Computed values

* Sm2Ru5Ga9 (I4/mmm): r2SCAN colour CIELAB (L*) 75, colour CIELAB (a*) -1, colour CIELAB (b*) 4, colour CIELAB (C*) 4